Simulation summary

r2SCAN+SOC predicts that the neutral Pd_i defect in CuPdLa2Ge2 (space group P-6m2) (24-atom cell) has a D(E) averaged from about 0.4 eV below to about 0.4 eV above EF of 0.500 states/eV per atom.
PBEsol predicts that substitutional vanadium on the aluminum site in chalcopyrite AlAgTe2 (1 in 8) has a substitution energy E_sub of 1.4 eV.